- hexagonal Ti₄SnBiN₂ (#187), neutral Ti monovacancy (V_Ti) (site 1 of 2), 32 atoms/cell: HSE06 hybrid DFT average DOS within approximately ±0.4 eV of the Fermi level 0.484 states/eV per atom
- tetragonal Mo₂CoNi (#139): SevenNet-0 (machine-learned potential) Hill shear modulus 34.20 GPa, E_VRH 98.39 GPa, elastic tensor component C11 285.1 GPa, elastic tensor component C12 281.0 GPa, elastic tensor component C13 237.9 GPa, elastic tensor component C33 317.9 GPa
- Ta5NbW6 (Immm), neutral Ta vacancy (site 1 of 3), 24-atom cell: r2SCAN meta-GGA average DOS within approximately ±0.4 eV of the Fermi level 0.800 states/eV per atom
- (101)-oriented tetragonal Sc₅RhIn₄ surface (#123), film thickness 12.5 Å: r2SCAN meta-GGA (remark: doubtful) average DOS within approximately ±0.2 eV of the Fermi level 0.601 states/eV per atom, near-EF spin polarization 3.41 %, largest local spin magnetic moment μ_spin 0.573 μ_B